compound  space group  theory  remark  MgHg4SSe4–MgHg4STe4 mixing energy (R3m endmembers as reference) [meV atom⁻¹]
MgHg4STe2Se2  No. 6  B3LYP  doubtful: it includes the strain energy of another functional's geometry  8.510
MgHg4STeSe3  No. 6  DFT-PBEsol  -  11.11